gas-phase dissociative electron attachment e⁻ + Al(NMe2) → Al⁻ + NMe2 by B2GP-PLYP-D3(BJ)//ωB97X-D3(BJ) (remark: not checked against measurements) → thermodynamic threshold (T = 0 K) 3.47 eV